We ran DFT-HSE06 on interstitial O in a TaC(001)/m-HfO2(001)/TaC(001) stack (interface #2, 2.1 Å from the electrode's outermost atomic layer, 7.5×10¹³/cm²) (remark: one site in one model; not checked against measurements) and found that its formation energy with the electron reservoir at the electrode Fermi level and O2 molecules as the atomic reservoir is -4.65 eV.